Formula, Case, Method, Remark, Result
amorphous InGaZnO4 quenched at 270 K/ps, "O atom (bonded to 2 Ga and 1 Zn at 1.83 to 2.00 Å), defect-free quenched configuration #7", HSE06 on r2SCAN geometries, such values missed their lab check; a learned potential made the glass, ¹⁷O NMR quadrupolar coupling parameter C_Q 5.84 MHz
a-In–Ga–Zn–O with cation ratio In:Ga:Zn = 2:1:1, "O atom (bonded to 2 In and 2 Zn; 3.22 Å from the defect) at interstitial H (charge -1; as H on metal; nearest metals In at 1.8 Å, In at 2.3 Å, Zn at 2.4 Å, Zn at 3.0 Å and Zn at 3.1 Å)", LAK on r2SCAN geometries, "such values missed their lab check; a learned potential made the glass; usually not the lowest form at this charge; the sign means little, as η is near 1", ¹⁷O NMR quadrupolar coupling parameter C_Q -1.61 MHz
a-In2O3, "O atom (bonded to 3 In; 2.93 Å from the defect) at interstitial H (charge +1; as a hydroxyl; nearest metals In at 2.6 Å, In at 2.6 Å, In at 2.9 Å, In at 3.0 Å and In at 3.2 Å)", r2SCAN meta-GGA, such values missed their lab check; a learned potential made the glass, ¹⁷O NMR quadrupolar coupling parameter C_Q 4.90 MHz; asymmetry parameter of the nuclear quadrupole interaction 0.42
amorphous In-Ga-Zn oxide (In:Ga:Zn = 2:1:2), "O atom (bonded to 1 In and 3 Zn; 3.28 Å from the defect) at interstitial H (charge -1; as a hydroxyl; nearest metals Zn at 2.4 Å, Ga at 2.5 Å, Ga at 2.6 Å, In at 2.8 Å and Ga at 2.8 Å)", HSE06 on r2SCAN geometries, "such values missed their lab check; a learned potential made the glass; the structure isn't a minimum in HSE06; it may ionize in a larger cell; metals trap two of the electrons, and in HSE06 such forms are almost never as stable as charge +1; includes a lasting rearrangement of the glass", ¹⁷O NMR quadrupolar coupling parameter C_Q -2.42 MHz
amorphous indium gallium oxide with an atomic In:Ga ratio of 3:1, "O atom (bonded to 4 In; 2.35 Å from the defect) at interstitial H (charge -1; as H on metal; nearest metals In at 1.8 Å, In at 2.0 Å, Ga at 2.8 Å, In at 3.0 Å and Ga at 3.1 Å)", r2SCAN meta-GGA, "such values missed their lab check; a learned potential made the glass; usually not the lowest form at this charge; the sign means little, as η is near 1", ¹⁷O NMR quadrupolar coupling parameter C_Q 3.06 MHz; asymmetry parameter of the nuclear quadrupole interaction 0.93
amorphous indium zinc oxide with an atomic In:Zn ratio of 1:3, "O atom (bonded to 4 Zn; 3.83 Å from the defect) at interstitial H (charge -1; as H on metal; nearest metals Zn at 1.7 Å, Zn at 1.7 Å, Zn at 2.6 Å, Zn at 2.6 Å and Zn at 2.7 Å)", r2SCAN meta-GGA, such values missed their lab check; a learned potential made the glass; usually not the lowest form at this charge, ¹⁷O NMR quadrupolar coupling parameter C_Q -2.36 MHz; asymmetry parameter of the nuclear quadrupole interaction 0.70
a-In–Ga–Zn–O with cation ratio In:Ga:Zn = 5:1:6, "O atom (bonded to 2 In and 2 Zn; 3.59 Å from the defect) at interstitial H (charge +1; as a hydroxyl; nearest metals Zn at 2.4 Å, Zn at 2.6 Å, In at 2.7 Å, In at 2.9 Å and Zn at 3.0 Å)", HSE06 on r2SCAN geometries, such values missed their lab check; a learned potential made the glass, ¹⁷O NMR quadrupolar coupling parameter C_Q -1.96 MHz
a-In–Ga–Zn–O with cation ratio In:Ga:Zn = 5:1:3, "O atom (bonded to 3 In and 1 Zn at 1.92 to 2.23 Å), defect-free quenched configuration #2", r2SCAN meta-GGA, such values missed their lab check; a learned potential made the glass, ¹⁷O NMR quadrupolar coupling parameter C_Q 0.78 MHz; asymmetry parameter of the nuclear quadrupole interaction 0.84
amorphous In-Ga-Zn oxide (In:Ga:Zn = 1:3:6), "O atom (bonded to 1 In, 1 Ga and 2 Zn at 1.93 to 2.13 Å), defect-free, quenched sample 3", LAK on r2SCAN geometries, such values missed their lab check; a learned potential made the glass, ¹⁷O NMR quadrupolar coupling parameter C_Q 2.26 MHz
amorphous In-Ga-Zn oxide (In:Ga:Zn = 4:2:3), "O atom (bonded to 4 In; 2.34 Å from the defect) at an O vacancy holding one H (charge -1; as H on metal; the missing O was bonded to 2 In and 1 Zn; nearest metals In at 1.7 Å, In at 2.1 Å, Zn at 2.1 Å, In at 3.4 Å and In at 3.5 Å)", LAK on r2SCAN geometries, "such values missed their lab check; a learned potential made the glass; metals trap two of the electrons, and in HSE06 such forms are almost never as stable as charge +1", ¹⁷O NMR quadrupolar coupling parameter C_Q -1.57 MHz
a-In–Ga–Zn–O with cation ratio In:Ga:Zn = 1:3:2, "O atom (bonded to 3 Ga at 1.84 to 1.88 Å), defect-free quenched configuration #7", LAK on r2SCAN geometries, such values missed their lab check; a learned potential made the glass, ¹⁷O NMR quadrupolar coupling parameter C_Q 5.74 MHz
amorphous In-Zn oxide (In:Zn = 1:2), "O atom (bonded to 1 In and 3 Zn; 3.32 Å from the defect) at interstitial H (charge -1; as a hydroxyl; nearest metals In at 2.6 Å, Zn at 2.7 Å, In at 2.8 Å, Zn at 2.8 Å and Zn at 2.9 Å)", r2SCAN meta-GGA, "such values missed their lab check; a learned potential made the glass; metals trap two of the electrons, and in HSE06 such forms are almost never as stable as charge +1; includes a lasting rearrangement of the glass", ¹⁷O NMR quadrupolar coupling parameter C_Q -3.62 MHz; asymmetry parameter of the nuclear quadrupole interaction 0.78
amorphous In-Zn oxide (In:Zn = 1:1), "O atom (bonded to 3 In and 1 Zn; 2.43 Å from the defect) at interstitial H (charge -1; as H on metal; nearest metals In at 1.8 Å, In at 2.0 Å, In at 2.9 Å, In at 2.9 Å and In at 3.0 Å)", HSE06 on r2SCAN geometries, "such values missed their lab check; a learned potential made the glass; usually not the lowest form at this charge; the sign means little, as η is near 1", ¹⁷O NMR quadrupolar coupling parameter C_Q -1.62 MHz
a-In–Ga–Zn–O with cation ratio In:Ga:Zn = 3:1:2, "O atom (bonded to 3 In and 1 Zn at 1.96 to 2.27 Å), defect-free quenched configuration #1", r2SCAN with semicore states, such values missed their lab check; a learned potential made the glass, ¹⁷O NMR quadrupolar coupling parameter C_Q -1.20 MHz